Computed values

1. Co4NiIr5(100) slab (space group Amm2, orthorhombic): r2SCAN γ_surf 2.26 J/m²
2. Y2Si5 (space group P-62m): r2SCAN magnetization M 0.00 Bohr magnetons per atom
3. HfFe2Si2 (space group Pbcm, orthorhombic): r2SCAN largest local moment 2.11 μ_B, saturation magnetisation μ_0M_s 0.00 T, absolute spin polarisation at the Fermi level 0.00 %, energy of the lowest non-ferromagnetic order relative to the ferromagnetic state -57 meV per magnetic atom
4. In12P10S3 (space group R3, rhombohedral), light: lamp, lifetime: 1, gap: G0W0, bands: semilocal: G₀W₀@r2SCAN, with r2SCAN's spin-orbit correction calculated band-gap energy (Eg) in the PV cell 1.60 eV